First-principles data

Ar solute at the Σ9(221)[1-10] STGB in bcc Mo, Mo-site substitution at the loosest site, GB area per solute 0.89 nm² / r²SCAN (remark: this method missed its lab check) / dopant or impurity segregation energy, bulk Mo substitutional site as zero (negative if trapped) -2.85 eV
Ni at the Mo(110)/TaN(0001) coincidence interface with N-terminated WC-type TaN, solute on an Mo site 3.1 Å from the interface, one per 1.05 nm², 15:14 cell match, 0.4° rotation, TaN strain 1.4% and -0.7% / r²SCAN (remark: not checked against measurements; an idealized interface, with no sites tried inside the TaN) / dopant or impurity segregation energy, bulk Mo substitutional site as zero (negative if trapped) -0.54 eV